Computed values

H_i in amorphous InGaZnO4 with a low mass density of 5.53 g/cm³, charge -1, H coordinated by Zn at 1.65 Å and In at 1.85 Å, nearest-neighbour O of H at 2.74 Å / r²SCAN (remark: a learned potential made the glass; this method's wavenumbers just missed their lab check) / ω_max of H (harmonic): 1721 cm-1 / Bader charge of H: -0.43 e